Task: estimate the LC-ωPBE-D3(BJ)/SMD//B3LYP-D4 result for Si-Sn bond breaking by HF2⁻(aq) in SiGeSn modeled as a SiH2(OH)-SnH3 cluster (1 M etchant, +3 explicit H2O, direct reaction, no adduct formed) (remark: this method missed its lab check).
Answer: Gibbs free energy of the reactant complex relative to the separated reactants at 25 °C 21.2 kJ mol⁻¹, Gibbs energy of the first transition state relative to the separated reactants (Si-F forms, Si-Sn breaks and 2 H transfers, 25 °C) 61.3 kJ/mol, Gibbs energy of the first intermediate relative to the separated reactants (with the bond broken and a new group on the center, 25 °C) 19.5 kJ/mol, G(TS2) − G(separated reactants) for the Si–F bond-forming and H-transfer step at 25 °C 39.6 kJ mol⁻¹, Gibbs free energy of the second intermediate (bond cleaved, new group on the central atom) relative to the separated reactants at 25 °C 18.8 kJ mol⁻¹ and ΔG(isolated reactants → IM3) at 25 °C (bond broken and new group on the center in IM3) 8.7 kJ mol⁻¹

Task: estimate the ωB97M-V/SMD//B3LYP-D4 result for aqueous-phase Al–O bond scission in the Al2O3 cluster model Al(OH)2(H2O)-OAl(OH)2(H2O) by CH3COOH (3 added explicit waters, c(etchant) = 1 mol/L, via initial addition of the new group to the metal) (remark: this method missed its lab check; includes the metal's uptake of water; the metal may hold too few waters; forms with a further bridge, which can be much lower, were left out).
Answer: Gibbs free energy of the reactant complex relative to the separated reactants at 25 °C -7.9 kJ mol⁻¹, G(TS1) − G(separated reactants) for Al–O bond formation with H transfer at 25 °C 16.1 kJ mol⁻¹, relative free energy of the pre-cleavage intermediate carrying a new non-aqua ligand on the metal (25 °C, sum of isolated reactants set to zero) -33.2 kJ mol⁻¹, free energy of the second transition state (Al–O bond breaking) relative to the isolated reactants at 25 °C 21.5 kJ mol⁻¹ and G(product complex) − G(separated reactants) at 25 °C -6.6 kJ mol⁻¹

Q: What does PBE0-D3(BJ)/SMD//B3LYP-D4 give for the scission of the Si-N bond of Si(NH2)2(OH)-NH2 (a Si3N4 model cluster) by HF2⁻ in aqueous solution (microsolvated by 3 extra waters, 1 mol/L etchant, associative route) (remark: this method missed its lab check)?
A: The Gibbs free energy of the reactant complex relative to the separated reactants at 25 °C is 6.2 kJ mol⁻¹, the ΔG‡(TS1) vs. separated reactants (Si–F formation, 25 °C) is 38.3 kJ mol⁻¹, the relative free energy ΔG of the adduct IM1 at 25 °C (separated reactants taken as zero) is -22.5 kJ mol⁻¹, the G(INT2, adduct) − G(separated reactants) at 25 °C is -27.5 kJ mol⁻¹, the free energy of the second transition state (Si–N bond breaking) relative to the isolated reactants at 25 °C is -13.5 kJ mol⁻¹ and the G(product complex) − G(separated reactants) at 25 °C is -30.6 kJ mol⁻¹.

Q: What does r²SCAN-D4/SMD//B3LYP-D4 give for water attack on cluster-modeled Al2O3 (Al(OH)F(H2O)-OAl(OH)2(H2O)) with Al-O bond rupture in aqueous solution (pure-water hydrolysis, 3 explicit water molecules added) (remark: this method missed its lab check; includes the metal's uptake of water; the metal may hold too few waters; forms with a further bridge, which can be much lower, were left out)?
A: The Gibbs free energy of the reactant complex relative to the separated reactants at 25 °C is -25.1 kJ mol⁻¹, the Gibbs energy of the transition state relative to the separated reactants (Al-O breaks and H transfer, 25 °C) is 10.4 kJ/mol and the G(product complex) − G(separated reactants) at 25 °C is -12.3 kJ mol⁻¹.

Task: estimate the PBE0-D3(BJ)/SMD//B3LYP-D4 result for the oxidation of GeF3–SnH3 (GeSn model cluster) at the Ge–Sn bond by CH3COOOH(aq) (stepwise oxidation mechanism, 3 additional explicit waters, etchant concentration 1 mol/L) (remark: this method missed its lab check).
Answer: Gibbs free energy of the reactant complex relative to the separated reactants at 25 °C 29.4 kJ mol⁻¹, free energy of INT1 (bond still intact) relative to isolated reactants at 25 °C 28.0 kJ mol⁻¹, Gibbs energy of the second transition state relative to the separated reactants (Sn-O forms, Ge-Sn breaks and H transfer, 25 °C) 74.2 kJ/mol, ΔG(separated reactants → intermediate 2) at 25 °C (bond cleavage with no replacement) 37.5 kJ mol⁻¹, ΔG(separated reactants → H-transfer TS3) at 25 °C 71.6 kJ mol⁻¹ and Gibbs energy of the third intermediate relative to the separated reactants (with the bond broken and nothing in its place, 25 °C) 33.3 kJ/mol

Task: estimate the ωB97M-V/SMD//B3LYP-D4 result for the silicon nitride wet-etch step in which aqueous HF with H3PO4 breaks the Si-N bond of the model cluster SiF3-NHSiH3 (associative route in 1 M pre-associated etchant with 3 extra explicit solvent waters) (remark: this method missed its lab check).
Answer: Gibbs free energy of the reactant complex relative to the separated reactants at 25 °C 27.2 kJ mol⁻¹, G(TS1) − G(separated reactants) for Si–F bond formation with H transfer at 25 °C 34.3 kJ mol⁻¹, relative free energy ΔG of the adduct IM1 at 25 °C (separated reactants taken as zero) 4.8 kJ mol⁻¹, Gibbs free energy change from the isolated reactants to the second transition state (hydrogen transfer) at 25 °C 9.1 kJ mol⁻¹, G(INT2, adduct) − G(separated reactants) at 25 °C -18.4 kJ mol⁻¹ and ΔG(TS3, Si–O formation) vs. separated reactants at 25 °C -13.9 kJ mol⁻¹

Task: estimate the r²SCAN-D4/SMD//B3LYP-D4 result for the aqueous reaction of HF with NbO(OH)2-NHNbO(OH)2 (a model cluster for the oxidised surface of niobium nitride) that breaks the Nb–N bond (3 added explicit waters, c(etchant) = 1 mol/L, via initial addition of the new group to the metal) (remark: this method missed its lab check; includes the metal's uptake of water; the metal may hold too few waters; forms with a further bridge, which can be much lower, were left out).
Answer: Gibbs free energy of the reactant complex relative to the separated reactants at 25 °C -47.0 kJ mol⁻¹, relative free energy of the pre-cleavage intermediate carrying a new non-aqua ligand on the metal (25 °C, sum of isolated reactants set to zero) -91.6 kJ mol⁻¹, ΔG‡ of the second TS (Nb–N scission with H transfer, 25 °C) measured from the separated reactants -56.1 kJ mol⁻¹ and G(product complex) − G(separated reactants) at 25 °C -128.5 kJ mol⁻¹

Q: What does r²SCAN-D4/SMD//B3LYP-D4 give for the aqueous cleavage of the Ga-N bond of Ga(OH)2(H2O)-NHGa(OH)2(H2O) (a cluster model of GaN) by HF with H3O⁺ (3 further explicit waters, etchant at 1 mol/L, its parts already together, a path on which the metal first binds the new group) (remark: this method missed its lab check; includes the metal's uptake of water; the metal may hold too few waters; forms with a further bridge, which can be much lower, were left out)?
A: The Gibbs free energy of the reactant complex relative to the separated reactants at 25 °C is -38.0 kJ mol⁻¹, the ΔG‡(TS1) vs. separated reactants (Ga–F formation, 25 °C) is -12.7 kJ mol⁻¹, the relative free energy of the pre-cleavage intermediate carrying a new non-aqua ligand on the metal (25 °C, sum of isolated reactants set to zero) is -64.1 kJ mol⁻¹, the free energy of the second transition state (Ga–N bond breaking) relative to the isolated reactants at 25 °C is 13.4 kJ mol⁻¹ and the G(product complex) − G(separated reactants) at 25 °C is -74.1 kJ mol⁻¹.

Q: What does PBE0-D3(BJ)/SMD//B3LYP-D4 give for the aqueous cleavage of the In-O bond of In(OH)2(H2O)-OGa(OH)2(H2O) (a cluster model of an oxide of In, Ga, Zn or Sn, such as IGZO or ITO) by HCl (3 further explicit waters, etchant at 1 mol/L, its parts already together, a path on which the metal first binds the new group) (remark: this method missed its lab check; includes the metal's uptake of water; the metal may hold too few waters; forms with a further bridge, which can be much lower, were left out)?
A: The Gibbs free energy of the reactant complex relative to the separated reactants at 25 °C is -83.5 kJ mol⁻¹, the ΔG‡(TS1) vs. separated reactants (In–Cl formation, 25 °C) is -49.0 kJ mol⁻¹, the relative free energy of the pre-cleavage intermediate carrying a new non-aqua ligand on the metal (25 °C, sum of isolated reactants set to zero) is -101.6 kJ mol⁻¹, the free energy of the second transition state (In–O bond breaking) relative to the isolated reactants at 25 °C is -71.3 kJ mol⁻¹ and the G(product complex) − G(separated reactants) at 25 °C is -80.6 kJ mol⁻¹.

Task: estimate the PBE0-D3(BJ)/SMD//B3LYP-D4 result for the aqueous cleavage of the Si-Br bond of SiH2(SiH3)-Br (a cluster model of silicon after a halogen's etch) by acid hydrolysis with H3O⁺ (3 further explicit waters, etchant at 1 mol/L, associative path) (remark: this method missed its lab check; probably too high, as the hydronium must stay beside the bond).
Answer: Gibbs free energy of the reactant complex relative to the separated reactants at 25 °C 35.3 kJ mol⁻¹, free energy of the adduct intermediate relative to the isolated reactants at 25 °C 46.1 kJ mol⁻¹, ΔG‡ of the second TS (Si–Br scission with H transfer, 25 °C) measured from the separated reactants 52.8 kJ mol⁻¹ and G(product complex) − G(separated reactants) at 25 °C 44.8 kJ mol⁻¹

Task: estimate the r²SCAN-D4/SMD//B3LYP-D4 result for the aqueous cleavage of the Si-Si bond of SiH2(OH)-SiH2CH3 (a cluster model of carbon-doped silicon) by HF2⁻ (microsolvated by 3 extra waters, 1 mol/L etchant, associative route) (remark: this method missed its lab check).
Answer: Gibbs free energy of the reactant complex relative to the separated reactants at 25 °C 14.7 kJ mol⁻¹, ΔG‡(TS1) vs. separated reactants (Si–F formation, 25 °C) 53.6 kJ mol⁻¹, free energy of the adduct intermediate relative to the isolated reactants at 25 °C 34.7 kJ mol⁻¹, ΔG(TS2) vs. separated reactants (Si–Si cleavage, 2 H transfers, 25 °C) 84.1 kJ mol⁻¹ and G(product complex) − G(separated reactants) at 25 °C -104.2 kJ mol⁻¹

Q: What does ωB97M-V/C-PCM//B3LYP-D4 give for the aqueous cleavage of the B-O bond of [B(OH)3-OSiH3]⁻ (a cluster model of borosilicate glass) by water (helped by H3PO4) (1 M etchant, +3 explicit H2O, dissociative route) (remark: this method missed its lab check)?
A: The Gibbs free energy of the reactant complex relative to the separated reactants at 25 °C is -34.6 kJ mol⁻¹, the Gibbs energy of the first transition state relative to the separated reactants (B-O breaks and 2 H transfers, 25 °C) is -11.4 kJ/mol, the G_INT − ΣG(isolated reactants) at 25 °C for the bond-broken intermediate with the vacated site unoccupied is -51.2 kJ mol⁻¹, the free energy of the second transition state (formation of the B–O bond) relative to the isolated reactants at 25 °C is -8.2 kJ mol⁻¹ and the G(product complex) − G(separated reactants) at 25 °C is -4.5 kJ mol⁻¹.